Relaxed structures from a DFT study of a Ga vacancy near the interface of SiO2 on GaN(1-100)

They can include metastable forms and reference structures, such as a clean host or a free molecule. Learned potentials proposed many of the starting structures, and made any amorphous part.

A periodic cell (Ga159H8N160O140Si70, net moment 1 μB), relaxed in HSE06:
537
Lattice="12.7344 10.3688 0 -12.7344 10.3688 0 -0.7418 0.9081 25.2844" pbc="T T T"
N -1.838 4.881 0.374
Ga -1.827 2.771 0.58
N 4.585 4.809 0.622
Ga 1.415 8.029 0.588
N -1.923 9.722 0.599
N 10.861 9.893 0.643
N 1.478 9.982 0.576
N -11.256 10.056 0.595
N -4.979 14.912 0.634
N 4.565 15.191 0.646
Ga -1.81 18.242 0.608
Ga 1.384 18.414 0.602
Ga 1.428 2.784 0.698
N -5.028 4.61 0.706
N 1.416 4.734 0.679
Ga 7.742 8.021 0.69
Ga 1.308 13.147 0.69
N 1.412 15.1 0.738
Ga -5.056 7.937 0.837
Ga -8.201 8.038 0.839
Ga 4.564 8.042 0.803
N -8.09 9.994 0.835
N 4.623 9.996 0.822
Ga -4.959 12.99 0.791
Ga -8.112 13.226 0.795
Ga 4.569 13.227 0.808
N -1.739 15.18 0.785
N -5.035 9.895 0.937
N 7.703 9.996 0.905
Ga 7.723 13.052 0.945
Ga -1.808 7.855 1.111
Ga -0.217 0.236 1.486
Ga -0.203 5.381 1.515
Ga -0.179 10.633 1.485
Ga -3.38 15.727 1.539
N -0.226 2.217 1.561
Ga -3.432 5.325 1.603
Ga 6.21 5.391 1.615
Ga 2.997 5.463 1.598
Ga -0.174 15.76 1.636
Ga 2.959 15.83 1.62
N -3.418 17.7 1.625
N -0.177 17.757 1.581
N -0.119 7.315 1.656
N 6.165 7.34 1.675
N 2.924 7.399 1.665
Ga -3.375 10.515 1.687
Ga -9.734 10.633 1.693
Ga 9.362 10.581 1.714
Ga 2.978 10.656 1.683
N -0.118 12.459 1.674
N -9.722 12.586 1.676
N 2.987 12.592 1.68
N 9.419 12.559 1.718
Ga 6.135 15.759 1.683
N 2.906 17.785 1.688
N -6.632 7.328 1.77
N -3.457 7.255 1.791
Ga -6.571 10.614 1.848
Ga 6.144 10.629 1.832
N -6.559 12.549 1.776
N 6.115 12.57 1.837
O -3.536 12.375 1.862
Ga -0.218 2.801 3.425
N -0.226 4.764 3.371
N 2.982 4.793 3.432
N -0.213 9.92 3.378
Ga -0.214 13.161 3.392
N -3.393 15.119 3.426
Ga -0.204 18.376 3.413
N -0.2 20.351 3.371
Ga -3.363 2.797 3.537
Ga 2.987 2.838 3.499
N -3.385 4.747 3.454
Ga -0.16 7.991 3.511
Ga 2.954 8.015 3.497
Ga 6.167 7.981 3.512
Ga 9.351 7.971 3.452
N -3.37 9.912 3.52
N 9.355 9.939 3.52
N -9.757 9.974 3.502
N 2.962 9.965 3.491
Ga -3.366 13.184 3.544
Ga 2.952 13.202 3.498
N -0.182 15.134 3.484
N 6.155 15.149 3.519
N -6.566 15.151 3.465
N 2.982 15.168 3.464
Ga 2.934 18.381 3.516
Ga -6.601 7.985 3.584
Ga -3.415 7.965 3.601
N -6.575 9.936 3.621
N 6.147 9.933 3.603
Ga -6.549 13.203 3.565
Ga 6.142 13.198 3.617
N -1.766 2.171 4.417
N 1.372 2.197 4.373
Ga -4.975 5.399 4.422
Ga -1.785 5.396 4.373
Ga 1.374 5.405 4.354
Ga 4.567 5.427 4.385
N -1.767 7.345 4.425
N 1.391 7.351 4.442
N 4.549 7.372 4.416
N 7.767 7.356 4.417
Ga -11.373 10.607 4.371
Ga -1.759 10.581 4.38
Ga 1.352 10.619 4.364
Ga 7.767 10.582 4.449
Ga 10.967 10.581 4.381
N -1.783 12.53 4.405
N -8.168 12.563 4.433
N 1.372 12.559 4.424
Ga -4.958 15.778 4.385
Ga -1.783 15.771 4.357
Ga 1.377 15.786 4.401
Ga 4.544 15.794 4.425
N -1.781 17.733 4.379
N 1.351 17.749 4.425
N -5.001 7.345 4.486
N -8.213 7.374 4.461
Ga -8.186 10.608 4.462
Ga -4.953 10.594 4.458
Ga 4.535 10.604 4.451
N -4.961 12.544 4.464
N 7.775 12.542 4.454
N 4.536 12.556 4.466
Ga -1.79 2.816 6.245
Ga 1.37 2.822 6.217
N -1.792 4.773 6.218
N 1.369 4.777 6.199
N 4.564 4.787 6.226
N -11.361 9.971 6.214
N -1.781 9.952 6.228
N 1.37 9.96 6.213
N 10.954 9.955 6.222
Ga -1.79 13.19 6.23
Ga 1.373 13.196 6.234
N -4.976 15.149 6.232
N -1.8 15.147 6.215
N 1.385 15.153 6.243
Ga -1.779 18.366 6.223
N -4.97 4.771 6.256
Ga -8.196 8.011 6.292
Ga -4.987 8.004 6.309
Ga -1.769 8.002 6.268
Ga 1.387 8.011 6.271
Ga 4.551 8.008 6.259
Ga 7.759 8 6.25
N -8.183 9.963 6.278
N -4.97 9.953 6.282
N 4.545 9.957 6.27
N 7.759 9.952 6.273
Ga -8.169 13.203 6.257
Ga -4.969 13.196 6.277
Ga 4.551 13.197 6.279
Ga 7.766 13.185 6.279
N 4.565 15.153 6.261
Ga 1.37 18.382 6.255
Ga 2.961 5.423 7.135
N -9.772 12.56 7.137
Ga -6.57 15.791 7.144
N -3.369 17.736 7.15
N -0.208 2.184 7.155
Ga -3.375 5.411 7.168
Ga -0.208 5.417 7.156
N -6.596 7.369 7.196
N -3.365 7.364 7.176
N -0.186 7.368 7.217
N 2.966 7.374 7.208
N 6.149 7.372 7.162
Ga -9.782 10.605 7.162
Ga -6.58 10.604 7.166
Ga -3.366 10.602 7.161
Ga -0.2 10.601 7.157
Ga 2.95 10.603 7.161
Ga 6.149 10.598 7.158
Ga 9.364 10.594 7.152
N -6.573 12.559 7.166
N -3.377 12.556 7.183
N -0.216 12.553 7.159
N 2.959 12.554 7.167
N 6.164 12.555 7.171
N 9.36 12.552 7.186
Ga -3.379 15.784 7.15
Ga -0.214 15.788 7.151
Ga 2.962 15.796 7.166
Ga 6.165 15.786 7.17
N -0.201 17.743 7.201
N 2.949 17.751 7.218
Ga -0.204 20.965 7.154
Ga -0.221 2.832 8.979
N -3.378 4.78 9.008
N -0.217 4.788 8.997
N 2.955 4.791 8.969
Ga -6.595 8.013 9.026
Ga -3.361 8.013 9.003
Ga 6.142 8.013 8.998
N -9.775 9.97 8.991
N -6.588 9.963 8.989
N -3.38 9.968 8.993
N -0.203 9.961 8.991
N 2.957 9.965 8.992
N 6.144 9.962 8.982
N 9.353 9.969 8.984
Ga -9.771 13.202 8.962
Ga -6.571 13.207 8.99
Ga -3.391 13.201 9.017
Ga -0.223 13.201 8.979
Ga 2.965 13.2 8.98
Ga 6.165 13.203 8.998
Ga 9.344 13.198 9.024
N -6.571 15.16 8.984
N -3.385 15.151 8.992
N -0.217 15.158 8.993
N 2.964 15.158 8.992
N 6.172 15.156 9.007
Ga -3.364 18.382 8.976
Ga -0.18 18.383 9.048
N -0.202 20.332 8.986
Ga -0.173 8.014 9.067
Ga 2.962 8.021 9.06
Ga 2.956 18.393 9.066
N 7.764 7.359 9.85
N -1.797 2.2 9.938
N 1.373 2.179 9.857
Ga -4.965 5.403 9.943
Ga 4.556 5.44 9.871
Ga 1.374 5.453 9.91
N -4.968 7.357 9.871
Ga -11.354 10.582 9.929
Ga -8.183 10.594 9.909
Ga -4.995 10.624 9.874
Ga -1.786 10.609 9.906
Ga 1.381 10.58 9.934
Ga 4.552 10.591 9.907
Ga 7.738 10.622 9.867
Ga 10.946 10.608 9.899
N 1.368 12.544 9.864
N -8.17 12.554 9.866
N -4.995 12.579 9.946
N -1.801 12.567 9.936
N 4.57 12.55 9.877
Ga -4.972 15.775 9.918
Ga -1.803 15.781 9.933
Ga 1.373 15.821 9.907
Ga 4.561 15.806 9.89
N -1.782 17.736 9.937
Ga -1.8 5.411 9.954
N -8.187 7.389 9.993
N -1.776 7.365 9.958
N 4.553 7.389 9.98
N 7.743 12.578 9.954
N 1.407 7.398 10.084
N 1.399 17.767 10.075
Ga 1.373 2.876 11.634
Ga 7.771 8.04 11.631
Ga 1.375 13.241 11.638
N 1.36 4.838 11.721
N 4.554 4.807 11.674
Ga -4.962 8.04 11.651
N -11.346 9.935 11.75
N -8.203 9.961 11.729
N -5.013 9.984 11.674
N -1.786 9.958 11.722
N 4.533 9.96 11.727
N 7.721 9.983 11.666
N 10.949 9.957 11.711
Ga -8.186 13.22 11.662
Ga 4.554 13.214 11.673
N 1.365 15.203 11.714
N 4.563 15.17 11.689
Ga -1.794 2.85 11.774
N -4.95 4.776 11.801
N -1.828 4.798 11.806
Ga -1.774 8.011 11.776
Ga 4.577 8.026 11.843
N 1.383 9.935 11.759
Ga -5.024 13.205 11.805
Ga -1.797 13.222 11.768
Ga 7.713 13.202 11.816
N -4.959 15.147 11.772
N -1.825 15.169 11.781
Ga -1.774 18.38 11.753
Ga -8.159 8.026 11.853
Ga 1.414 8.016 12.017
Ga 1.414 18.385 12.001
N -9.79 12.604 12.514
N 2.947 12.594 12.52
N -0.166 2.149 12.608
N -6.482 7.338 12.616
N 6.253 7.337 12.6
N -3.412 7.429 12.648
Ga -3.408 10.589 12.589
Ga 9.327 10.582 12.581
N -3.4 12.522 12.63
N -0.171 12.526 12.612
N 9.339 12.515 12.637
Ga -6.59 15.751 12.637
N -3.412 17.798 12.623
Ga 2.984 5.417 12.66
Ga 6.136 10.548 12.661
Ga -9.776 10.622 12.712
Ga -6.601 10.552 12.664
Ga -0.204 10.557 12.685
Ga 2.96 10.615 12.714
N -6.647 12.515 12.719
N 6.093 12.51 12.732
Ga -0.214 15.749 12.727
Ga 6.146 15.749 12.658
Ga 2.982 15.775 12.659
Ga -0.201 20.919 12.674
Ga -3.395 5.449 12.801
Ga -0.215 5.371 12.754
Ga -3.398 15.82 12.752
N -0.24 7.33 12.91
N -0.238 17.701 12.88
N 3.107 7.377 13.109
N 3.102 17.735 13.101
H -3.367 12.803 13.61
H 9.37 12.781 13.621
Si 0.03 2.756 14.242
O -0.204 4.334 14.25
O 2.867 4.452 14.158
Si 6.384 7.968 14.243
O -6.636 9.545 14.186
O 6.11 9.538 14.181
O -3.567 9.78 14.184
O 9.173 9.77 14.176
H -9.859 10.293 14.193
H 2.881 10.275 14.196
Si -9.852 13.236 14.156
Si 0.029 13.158 14.235
Si 2.886 13.224 14.162
O -0.164 14.74 14.234
O -6.769 14.786 14.164
O 2.88 14.807 14.156
O 5.971 14.781 14.183
Si -3.506 18.546 14.232
O -0.227 19.992 14.246
Si -6.359 7.976 14.258
Si -3.514 8.187 14.253
O -0.242 9.634 14.262
Si -6.995 13.218 14.318
Si 5.748 13.211 14.333
Si -0.585 8.094 14.507
O -3.299 15.372 14.506
Si -0.573 18.453 14.481
O -3.31 5.071 14.581
O 1.501 2.3 14.778
O -8.475 12.726 14.808
O 1.491 12.666 14.771
O 4.266 12.714 14.818
O -7.522 7.094 14.949
O 5.222 7.089 14.94
Si 3.649 7.503 14.89
O -4.902 7.616 14.892
O 7.842 7.598 14.866
O -2.125 7.763 14.936
Si 3.632 17.851 14.876
O -2.113 18.116 14.9
O -1.084 1.915 15.055
O -1.14 12.398 15.05
O -6.094 12.556 15.447
O 6.668 12.561 15.455
O -9.069 8.921 15.662
O 3.718 8.934 15.694
O 0.195 17.779 15.72
O 0.176 7.42 15.751
O 2.862 16.814 15.837
O 2.863 6.477 15.851
Si -3.402 4.743 16.146
Si -3.426 15.174 16.088
O -2.413 3.534 16.535
O -4.876 4.223 16.532
O -4.872 14.585 16.466
Si -1.394 2.323 16.581
Si -1.385 12.821 16.586
O -2.356 14.082 16.627
Si 7.247 13.146 16.838
Si -5.484 13.155 16.808
O -3.259 16.465 17.039
O -4.459 11.974 17.111
O -0.012 2.795 17.249
O -3.067 5.88 17.24
O 8.254 11.962 17.184
O 0.045 13.221 17.204
Si -8.859 9.179 17.262
Si 3.915 9.194 17.299
Si 0.106 17.967 17.337
Si 0.12 7.631 17.365
O -1.942 11.56 17.425
Si 2.789 6.449 17.48
O 10.765 11.466 17.453
Si 2.786 16.797 17.465
O 0.454 9.196 17.575
O -9.949 10.319 17.631
O 0.404 19.538 17.577
O 2.83 10.344 17.654
O 1.244 6.612 17.931
O 1.24 16.961 17.909
O -9.13 7.736 17.954
O 3.609 7.751 17.98
O -7.458 9.628 17.964
O 5.297 9.639 18.04
O -6.428 13.407 18.075
O 6.257 13.366 18.075
O -1.27 17.656 18.088
O 3.435 5.141 18.161
O -1.246 7.373 18.164
Si -3.371 11.555 18.177
Si 9.359 11.577 18.25
O 3.444 15.5 18.16
Si -2.692 16.991 18.449
Si -11.303 10.019 18.469
Si 1.466 10.056 18.475
Si -2.603 6.616 18.586
O -3.717 10.102 18.699
Si 0.438 12.956 18.745
Si 0.417 2.553 18.784
O 8.991 10.175 18.869
O -3.817 7.582 19.022
O -11.947 11.375 19.017
O 0.795 11.409 18.983
O 1.644 3.502 19.052
O 1.672 13.869 19.084
O -3.747 18.014 19.11
Si 3.098 4.044 19.313
O -8.612 13.179 19.319
O -3.35 12.662 19.356
O 9.436 12.764 19.356
Si 3.113 14.445 19.351
Si -7.031 12.943 19.488
Si 5.744 12.969 19.542
O 4.164 13.239 19.454
Si -7.109 9.868 19.552
Si 5.637 9.874 19.636
O -2.485 15.852 19.586
Si -4.177 8.971 19.728
O 1.849 9.13 19.72
O -0.781 13.423 19.673
O 1.844 19.432 19.68
O -0.752 3.026 19.773
O -6.693 11.405 19.759
Si 8.572 8.999 19.863
O 6.023 11.424 19.864
O -2.294 5.766 19.954
O -5.778 9.03 19.997
O 6.957 9.028 20.081
Si -2.108 12.873 20.378
Si -2.115 2.538 20.459
O -8.408 9.597 20.496
O 4.332 9.555 20.567
O 6.453 13.832 20.726
O 3.111 4.662 20.797
Si -9.807 8.821 20.831
O -1.718 11.37 20.824
O -6.454 13.743 20.769
O 3.082 15.113 20.807
O 3.285 7.223 20.864
Si 2.924 8.78 20.85
O 3.341 17.655 20.927
O 10.878 11.412 20.973
O -4.675 15.638 21.014
O -3.24 9.169 21.06
Si -3.056 15.525 21.066
O -4.566 5.43 21.186
O 9.443 9.204 21.224
Si -2.958 5.253 21.341
O 5.438 5.805 21.266
O 5.458 16.19 21.265
O -2.6 13.994 21.433
O -2.564 3.687 21.515
Si 3.838 5.884 21.52
Si -6.1 15.112 21.536
Si 3.856 16.29 21.549
Si -1.931 9.983 21.589
Si 6.706 15.193 21.551
O -0.632 9.009 21.68
O -0.656 19.468 21.74
Si -2 20.39 21.788
O -10.652 9.199 22.143
O 2.07 9.067 22.19
O -2.489 16.558 22.173
O -2.407 6.064 22.712
Si 0.578 9.266 22.775
Si 0.596 19.723 22.773
O 3.427 5.805 23.096
O -2.204 10.511 23.095
O 0.332 10.843 23.11
O -12.365 10.945 23.093
O 3.421 16.182 23.114
O -6.021 14.965 23.163
O 6.742 15.041 23.17
O 10.586 10.547 23.297
Si -2.872 16.988 23.695
O -4.623 10.43 23.848
O 8.229 11.05 23.836
O 2.645 11.247 23.83
O -4.505 16.992 23.783
O -4.55 6.67 23.929
O -7.26 11.028 23.905
O 5.441 11.071 23.887
O -10.06 11.309 23.863
Si -2.97 6.663 24.116
O -7.158 6.769 24.114
O 5.62 6.756 24.11
O 0.39 8.399 24.136
O 0.531 18.866 24.132
Si -5.807 16.198 24.195
O -2.469 18.451 24.212
Si -5.877 5.844 24.265
Si -3.117 10.072 24.274
Si 9.753 11.436 24.303
Si 1.111 11.64 24.256
Si -11.6 11.689 24.266
O -2.667 2.644 24.372
O 0.833 2.885 24.368
Si 4.034 6.594 24.36
O 0.803 13.191 24.375
Si 3.992 16.976 24.388
O -9.264 8.098 24.55
O 3.471 8.07 24.531
O -2.755 8.342 24.459
H 6.988 8.727 24.46
Si 6.87 11.538 24.546
Si -8.646 11.654 24.518
Si 4.04 11.661 24.5
H -5.805 8.513 24.645
Si -5.789 11.33 24.551
O -5.362 12.861 24.619
O -8.499 13.243 24.555
O 4.094 13.252 24.55
O 6.961 13.111 24.662
N -2.142 15.88 24.782
H 0.695 5.972 24.997
H 0.584 16.344 25.062
